First-principles data

Compound  Space group  System  Theory  Remark  Result
wurtzite AlN  P63mc  C on N's site next to Si on Al's site, charge +1, spin 1/2, about Cs symmetry, nucleus: Al with 3 N at 1.87 to 1.91 Å and 1 C at 1.99 Å, 1.99 Å from the atom with the most spin, mean of 2 alike  r2SCAN on HSE06 geometries  -  quadrupole coupling constant C$_{Q}$(²⁷Al) 3.82 MHz; spin density integrated over the atom's Voronoi cell 0.010 electrons
theta-Al2O3  C2/m  Mg on Al's site next to Si on Al's site, charge +1, spin 1/2, on the Al site with 4 O at a mean 1.77 Å and the Al site with 6 O at a mean 1.93 Å, about C1 symmetry, nucleus: Al with 4 O at 1.73 to 1.83 Å, 1.83 Å from the atom with the most spin  HSE06 hybrid DFT  HSE06, which gave the structure, may spread the hole too far  quadrupole coupling constant C$_{Q}$(²⁷Al) 10.8 MHz; asymmetry parameter of the electric-field-gradient (EFG) tensor 0.23; spin density integrated over the atom's Voronoi cell -0.004 electrons; s-projected spin magnetization within the atom's PAW sphere -0.003 electrons; p contribution to the site's PAW-sphere spin magnetisation -0.005 electrons; d contribution to the site's PAW-sphere spin magnetisation 0.001 electrons